DFT results

Formula; Space group; System; Theory; Remark; Result
YScN2; Pmm2; P replacing N (site 7 of 8), on 1 of 16 sublattice sites; DFT (r2SCAN); -; "lattice parameter a 4.826 angstrom; lattice constant b 4.754 angstrom; lattice parameter c 9.520 angstrom; average distance from the impurity site to the 6 nearest atoms 2.538 angstrom; volume change per atom 4.008 %"
MgBeSi2P4; I-4; -; SCAN; -; volume 18.6 Å³/atom
Ca2IrRhGe4; Amm2; Al replacing Ge (next to 1 Ge, 2 Ir and 1 Rh), on 1 of 16 sublattice sites; hybrid DFT (HSE06); -; electronic DOS in a window of about ±0.4 eV centered on the Fermi energy 0.323 states/eV per atom
CrAu6In; P4/mmm; neutral Au-on-In antisite, cell size N_atoms = 32; DFT-LDA; not the ground state; "electronic DOS in a window of about ±0.4 eV centered on the Fermi energy 0.443 states/eV per atom; spin polarization near EF 3.82 %; net μ_spin per cell 16.07 μB; maximum site-projected spin moment 3.591 μB"
rock-salt SnAs; -; (110) facet, 16.2 Å thin film; WC; -; electronic DOS in a window of about ±0.2 eV centered on the Fermi energy 0.428 states/eV per atom
Ti2In2N; R-3m; (11-20) facet, 9.4 Å thin film; hybrid DFT (HSE06); -; theoretical bandgap 0.00 eV
MgHfPd2; Cmmm; -; DFT (PBEsol); -; volume 17.1 Å³/atom
RaZnPF; P4/nmm; (100) facet, 8.3 Å thin film; hybrid DFT (HSE06); -; electron affinity (EA) 2.12 eV